RPBE-D3(0) on r²SCAN+rVV10 geometries run on single Si atom on freestanding 1L h-BN with one V_N defect, the relaxed defect's two sides differ, and one is called the upper (remark: barely checked against measurements) finished: atomic binding energy at the strongest binding site (free-atom reference, exothermic positive) = 4.45 eV, energy relative to an adatom on the pristine sheet (at its deepest site) = -3.79 eV
rev-vdW-DF2 on r²SCAN+rVV10 geometries run on single Ca atom on free-standing graphene with a mono-H-terminated divacancy (4 rim atoms, one H each) (remark: the same calculation in r2SCAN+rVV10 missed its lab check) finished: maximum binding energy over all sites, relative to the free atom (positive = bound) = 1.31 eV, transition-state energy for penetration relative to the free atom = 0.73 eV, energy relative to an adatom on the pristine sheet at its deepest site = -0.40 eV, energy relative to an adatom on the pristine sheet at the transition state for passing through = 1.64 eV
r²SCAN+rVV10 run on one Li atom on free-standing pristine monolayer 1H-WS2 (remark: this method missed its lab check) finished: maximum binding energy over all sites, relative to the free atom (positive = bound) = 1.45 eV, transition-state energy for penetration relative to the free atom = 3.22 eV, energy relative to bulk Li at its deepest site = 0.17 eV, ΔE_TS for passing through the sheet (ref. bulk Li) = 4.84 eV
RPBE on rescaled r²SCAN geometries run on Cu (space group Fm-3m), Ru-O pair (Ru on Cu's site and interstitial O), 108-site supercell, 2.00 Å apart, sharing 4 host neighbours, O beside 5 Cu (remark: not checked against measurements) finished: binding energy (positive for attraction) = 0.031 eV
r²SCAN+rVV10 run on lone Al adatom on a suspended 1H-MoS2 sheet, one layer thick, where the three S columns around one ring are vacant (remark: this method missed its lab check) finished: maximum binding energy over all sites, relative to the free atom (positive = bound) = 4.14 eV, transition-state energy for penetration relative to the free atom = -3.01 eV, energy relative to bulk Al at its deepest site = -0.41 eV, ΔE_TS for passing through the sheet (ref. bulk Al) = 0.72 eV, energy relative to an adatom on the pristine sheet at its deepest site = -2.57 eV, energy relative to an adatom on the pristine sheet at the transition state for passing through = -1.44 eV
HSE06+rVV10 on r²SCAN+rVV10 geometries run on Sn single atom on suspended monolayer h-BN with a single V_B defect (remark: the same calculation in r2SCAN+rVV10 missed its lab check) finished: maximum binding energy over all sites, relative to the free atom (positive = bound) = 7.86 eV, energy relative to an adatom on the pristine sheet at its deepest site = -7.33 eV
rev-vdW-DF2 on r²SCAN+rVV10 geometries run on one B atom on free-standing monolayer h-BN with a divacancy (remark: barely checked against measurements) finished: atomic binding energy at the strongest binding site (free-atom reference, exothermic positive) = 9.81 eV, energy relative to an adatom on the pristine sheet (at its deepest site) = -9.15 eV
PBEsol on rescaled r²SCAN geometries run on Al (space group Fm-3m), F_Al–H_i pair (with F off-center), supercell of 108 sites, pair distance 2.15 Å, 1 shared host neighbour, F with 3 and H with 3 neighbouring Al (remark: not checked against measurements; takes r2SCAN's k-mesh correction, which is too large for this functional; may include binding to the vacancy beside F; the interaction reaches far, so further shells and periodic images may matter) finished: binding energy (positive for attraction) = 0.252 eV
rev-vdW-DF2 on r²SCAN+rVV10 geometries run on single oxygen atom on a perfect, unsupported monolayer of hexagonal BN (remark: barely checked against measurements) finished: atomic binding energy at the strongest binding site (free-atom reference, exothermic positive) = 1.94 eV, energy relative to ½ O2 (at its deepest site) = 1.13 eV
rev-vdW-DF2 on r²SCAN+rVV10 geometries run on single Mg atom on freestanding 1T-HfSe2 monolayer with one Se vacancy in the top Se layer (remark: the same calculation in r2SCAN+rVV10 missed its lab check) finished: maximum binding energy over all sites, relative to the free atom (positive = bound) = 1.38 eV, energy relative to an adatom on the pristine sheet at its deepest site = -0.29 eV
rev-vdW-DF2 on r²SCAN+rVV10 geometries run on one Fe atom on free-standing monolayer 1T-HfSe2 with one Se vacancy in the upper face (remark: the same calculation in r2SCAN+rVV10 missed its lab check) finished: maximum binding energy over all sites, relative to the free atom (positive = bound) = 3.91 eV, transition-state energy for penetration relative to the free atom = -2.75 eV, energy relative to an adatom on the pristine sheet at its deepest site = -0.25 eV, energy relative to an adatom on the pristine sheet at the transition state for passing through = 0.92 eV
r²SCAN+rVV10 run on single Ti atom on free-standing graphene with a four-atom hole made by removing one C and the three atoms bonded to it, whose 6 rim atoms each carry one H (remark: this method missed its lab check) finished: maximum binding energy over all sites, relative to the free atom (positive = bound) = 2.69 eV, transition-state energy for penetration relative to the free atom = -2.50 eV, energy relative to bulk Ti at its deepest site = 2.19 eV, ΔE_TS for passing through the sheet (ref. bulk Ti) = 2.37 eV, energy relative to an adatom on the pristine sheet at its deepest site = -1.19 eV, energy relative to an adatom on the pristine sheet at the transition state for passing through = -1.00 eV